Computed values

amorphous hydrogenated silicon carbonitride (a-SiCN:H) containing 21 at.% hydrogen (Si46N32C26H28 model), reaction Si-C + HF → Si-F + H-C of one molecule with one Si-C bond, one bond selected for low E_product, r = 1.91 Å, θ(Si–C–X) = 84°/114°/122°, nearest neighbors of attacked Si: 2 N and 2 C, of leaving C: 1 H and 3 Si; rev-vdW-DF2 on r2SCAN+rVV10 geometries (remark: the same calculation in r2SCAN+rVV10 missed its lab check on reaction energies; the glass is a bond-switching model; this glass's gap and easiest reactions may be those of defects); E(product) − E(empty glass) − E(free molecule) -2.10 eV
densified amorphous SiO2, one CO molecule, at one cell's bottleneck, in a ring of 9 Si and 9 O atoms, centred 2.03 Å from the nearest atom of the undisturbed glass, closest contact C to O 2.32 Å; r2SCAN on r2SCAN+rVV10 geometries (remark: not checked against measurements; the glass is a bond-switching model); bottleneck energy of the easiest permeation path through the glass, relative to the permeant in vacuum 1.43 eV; migration barrier from the lowest-energy site to the highest saddle point on the most favorable path through the glass 1.49 eV
the reaction BH3* + F* → BH2* + HF* on Mo(110) precovered with 10.7 F per nm², 1.12 nm² cell; harmonic transition-state theory on r2SCAN+rVV10//rev-vdW-DF2 (remark: the same calculation in rev-vdW-DF2 missed its lab check on clean surfaces' barriers; the layer rearranges into a higher form than its reference, and a lower one may exist; the layer has a lower arrangement that the search missed); base-10 logarithm of the per-site forward rate constant in s⁻¹ at 200 °C and unit coverages -4.1; base-10 logarithm of the per-site forward rate constant in s⁻¹ at 300 °C and unit coverages -1.1; base-10 logarithm of the per-site forward rate constant in s⁻¹ at 400 °C and unit coverages 1.1
C in Fd-3m, S on C's site; DD-RSH-CAM; shortest S–C separation, defect charge +2 1.70 Å; distance of the S atom from the lattice site, charge +2 0.00 Å; shortest S–C separation, defect charge +1 1.70 Å; distance of the S atom from the lattice site, charge +1 0.09 Å; shortest S–C separation, defect charge 0 1.71 Å; distance of the S atom from the lattice site, charge 0 0.22 Å
the gas-phase dissociative electron attachment e⁻ + AlBr → Al⁻ + Br; B2GP-PLYP-D3(BJ)//ωB97X-D3(BJ) (remark: not checked against measurements); thermodynamic energy threshold E_thr at 0 K 4.18 eV
Al on the Ni site at the coincidence interface between NiAl(110) and O-terminated α-quartz SiO2(0001), substituting on the most open Ni site, one antisite atom per 1.74 nm², matched at 15:8 surface cells, rotated by 30°, SiO2 strained by 2.9% and 0.8%; r²SCAN (remark: not checked against measurements; an idealized interface, with no sites tried inside the SiO2; the partner has distorted); bulk-to-segregation-site energy difference for the solute, substitutional in bulk NiAl as reference (negative = exothermic segregation) -1.36 eV
HBr-mediated Ga–Sb bond scission in the GaSb model cluster GaCl2(H2O)-SbH2 in water, pathway with the new ligand coordinating to the metal first, 3 additional explicit waters, preformed etchant complex at 1 mol/L; ωB97M-V/SMD//B3LYP-D4 (remark: this method missed its lab check; the metal has fewer neighbors than in many solids, so may react far more easily than its film; the metal may hold too few waters; ωB97M-V's barriers on metals are below measured ones); Δ‡G at 25 °C (greatest increase from the reactants or any preceding local minimum) 72.8 kJ/mol; log10 of the per-bond transition state theory rate in s⁻¹ at 25 °C with 1 M preformed etchant complex 0.0
sapphire (Al2O3), P substitutional on Al (P(Al)), charge -1, spin 1/2, about C3 symmetry, nucleus: O with 3 Al at 1.84 to 1.94 Å and 1 P at 1.88 Å, 1.88 Å from the atom with the most spin, mean of 3 alike; r2SCAN on HSE06 geometries (remark: in a test radical the isotropic part was over 25% off the all-electron value); isotropic hyperfine interaction with the oxygen-17 nucleus 0.10 MHz; ¹⁷O dipolar hyperfine coupling T (A∥ = a_iso + 2T) -7.10 MHz
wurtzite Al0.75Sc0.25N with B on 8.33% of the cation sites, (0001) film at 0% biaxial strain, one quasi-random Al32Sc12B4N48 cell, uniform polarization reversal through the layered hexagonal structure; PBEsol (remark: not checked against measurements); ferroelectric switching energy barrier 172.6 meV per formula unit; energy difference between the reversed and initial states at fixed dopant positions 5.8 meV per formula unit
low-density a-InGaZnO4 model with ρ = 5.24 g·cm⁻³, Zn atom (neighbours O at 1.93, 1.95 and 1.99 Å; H at 1.72 Å; nearest metal Zn at 2.85 Å; 1.72 Å from the defect) at an O vacancy holding one H (charge -1; as H on metal; the missing O was bonded to 2 In and 2 Zn; nearest metals Zn at 2.1 Å, In at 2.2 Å, In at 2.3 Å, Zn at 2.3 Å and Ga at 3.4 Å); HSE06 ΔSCF on r2SCAN geometries (remark: not checked against measurements; a learned potential made the glass; it may ionize in a larger cell; metals trap two of the electrons, and in HSE06 such forms are almost never as stable as charge +1; without the cell's charged background, about 0.2 eV higher per unit of positive charge); Zn 2p BE shift vs. mean Zn BE of the defect-free film -0.15 eV
bixbyite In2O3 in Ia-3, defect pair of a Mo substitutional on In and a C substitutional on O (Mo(In)–C(O)), defect charge +1, C1 point symmetry; HSE06 at r2SCAN's lattice; carbon–molybdenum bond distance in the defect center 1.758 Å
layered hexagonal (held flat) AlN with Sc on 16.7% of the cation sites, clamped to the wurtzite phase's (0001) plane at -3% biaxial strain, one quasi-random Al40Sc8N48 cell; r2SCAN+rVV10 (remark: not checked against measurements); cell length a 3.085 Å; unit-cell edge c 4.622 Å